DFT results

## Ag3BiTe4 (space group C2/m, no. 12)
MACE-MPA-0 (machine-learned potential) results
remark: without LO-TO splitting
highest optical phonon frequency at Γ: 148 cm-1

## BaIrNiCu (space group R3m, no. 160)
HISS results
remark: without LO-TO splitting
highest optical phonon frequency at Γ: 244 cm-1

## ZrS3 (space group P2_1/m, no. 11), +2% [100] uniaxial strain, lateral dimensions fixed
LDA results
remark: without LO-TO splitting
highest optical phonon frequency at Γ: 514 cm-1
measured: unstrained ZrS3 (ZrSe3 type, P21/m): highest zone-centre phonon 530 cm⁻¹ (Ag mode, S-S pair stretch, Raman)

## Cd3Se2Te (space group P3m1, no. 156), (0001) plane strained biaxially by +3%
PBE0 results
remark: without LO-TO splitting
highest optical phonon frequency at Γ: 190 cm-1